At the transition-state theory on optB88-vdW//r2SCAN+rVV10 level, the reaction [C2H3O2]* + MoOCl4 → Cl* + [C2H3O2]MoOCl3 at a full inhibitor layer of acetic acid (bound by AcOH + OH* → C2H3O2* + H2O; 3.4 per nm²) on amorphous SiO2 with 4.1 OH per nm² (1.45 nm² cell, gas at 10 Pa) (remark: not checked against measurements; an unconfirmed saddle; one patch of a glass that a learned potential made; the slab has a lower form; with estimated vibrations) shows a log₁₀ of the net reaction rate per surface site (s⁻¹) at 250 °C, side reactions ignored of -6.3, a log₁₀ of the net reaction rate per surface site (s⁻¹) at 400 °C, side reactions ignored of -5.2 and a log₁₀ of the net reaction rate per surface site (s⁻¹) at 550 °C, side reactions ignored of -4.4.
At the r2SCAN+rVV10 level, hafnium-doped wurtzite Al0.67Sc0.33N (12.5% of the cation sites) with 4.17% compensating cation vacancies (zero pressure, one Al24Sc16Hf6N48 SQS) shows a mass density ρ of 4.528 g/cm³, an ω_eff,⊥ of the polar phonons (⊥ c) of 591 1/cm and an effective IR-active phonon frequency for E ∥ c of 388 1/cm.
According to r2SCAN+rVV10, the band of the O-H stretch of hydrogen-bonded OH bonded to two Hf (the lower in wavenumber of 2 such; one mode per cell) at the reacting site after the step O-H* + Hf(OMe)4 → O-Hf(OMe)3* + MeOH on hydroxylated monoclinic HfO2(-111) with terminal and bridging OH densities of 2.3 and 2.3 nm⁻² respectively (cell covering 1.3 square nanometres) (remark: such values missed their lab check in r2SCAN+rVV10; the product may have lower forms) has a harmonic frequency ω of 3258 1/cm and a harmonic frequency with H replaced by D of 2375 1/cm.
According to r2SCAN+rVV10//rev-vdW-DF2, the dissociation of adsorbed CpH into adsorbed Cp and H on Ni(111) (remark: the same calculation in rev-vdW-DF2 missed its lab check) has an energy barrier for the surface reaction from the adsorbed initial state of 0.21 eV and a transition-state energy referenced to the vapor-phase reactant of -1.65 eV.
At the ωB97X-D3(BJ) level, the gas-phase protolysis Mo(CH2CHCH2)Cp(CO)2 + CH3OH → Mo(CH2CHCH2)(CH3O)(CO)2 + CpH shows a reaction entropy ΔS_r (298 K, 1 bar) of 38.2 J/(mol K) and a ZPE contribution to the enthalpy of reaction of -6.0 kJ/mol.
According to HSE06 on r2SCAN geometries, an O atom (neighbours Zn at 1.88 Å (which has 4 O), Zn at 1.92 Å (4 O), Zn at 1.98 Å (4 O), Zn at 2.14 Å (5 O); 3.51 Å from the defect) at an O vacancy (charge 0; the missing O was bonded to 1 In, 1 Ga and 2 Zn; nearest metals Zn at 1.7 Å, Zn at 1.7 Å, Ga at 1.7 Å, In at 2.4 Å and In at 3.4 Å) in amorphous InGaZnO4 (cooled at 270 K/ps) (remark: such values missed their lab check; a learned potential made the glass; includes a lasting rearrangement of the glass; the sign means little, as η is near 1) has a NQCC C_Q for ¹⁷O of 3.50 MHz and an EFG tensor asymmetry of 0.90.
According to RPBE on r2SCAN+rVV10 geometries, one Mo atom on free-standing monolayer 1H-MoSe2 with one Se vacancy in the upper face (remark: the same calculation in r2SCAN+rVV10 missed its lab check; the top is a crossing of two electronic states) has an E_TS (through-sheet penetration, free atom = 0) of -0.49 eV and an E_TS for penetration vs. adatom on the pristine sheet of -0.02 eV.
At the HSE level, the Sn_Sr defect in cubic strontium titanium trioxide [Pm-3m, No. 221] (Δμ_i = 0 for all elements, relative to the elemental phases) (remark: not checked against measurements) shows a defect formation energy at mid-gap of 4.30 eV, an equilibrium charge state for a mid-gap Fermi level of 2 e, a formation energy in the +2 charge state with the Fermi level at the valence band maximum of 0.97 eV and a formation energy in the 0 charge state with the Fermi level at the valence band maximum of 5.03 eV.